First-principles data

Nb₃TaTi₄C₈ (space group No. 12), neutral Nb vacancy defect (site 1 of 2), 48-atom host supercell by HSE06 -> near-Fermi-level density of states (DOS, window half-width ≈ 0.4 eV) 0.180 states/eV per atom
Bi₄SSe₅ (space group No. 8) by rev-vdW-DF2 -> formation energy per atom -0.40 eV/atom
NiTaP (space group No. 62) by r2SCAN -> a 6.082 angstrom, unit-cell parameter b 3.560 angstrom, lattice constant c 7.062 angstrom, calculated density 11.76 g/cm^3, average nearest-neighbour interatomic distance 2.372 angstrom, shortest interatomic contact 2.264 angstrom
AlIn₃Sc₂N₆ (space group No. 8) by WC -> computed largest Eg near the Fermi energy 1.232 eV, computed highest occupied to lowest unoccupied eigenvalue gap 1.232 eV
Ga₈P₃As₅ (space group No. 160), neutral As vacancy defect (site 3 of 5), 48-atom host supercell by r2SCAN+D3(BJ) (remark: doubtful: the moment doesn't fit the electron count, so bands are partly filled on this k-mesh) -> total spin moment per cell 0.625 μB, maximum atom-resolved spin moment 0.062 μB
Ni₇Mo₆ (space group No. 166), (101̄1) facet, 12.1 Å slab by HSE06 -> near-Fermi-level density of states (DOS, window half-width ≈ 0.2 eV) 0.751 states/eV per atom
RhLaMgGe₂ (space group No. 119), (100) facet, 12.5 Å slab by EV93 -> electron work function 3.16 eV
Fe₂Si (space group No. 189), (101̄0) facet, 5.6 Å slab by PET-OMat-S (machine-learned potential) -> surface energy σ 2.18 J/m2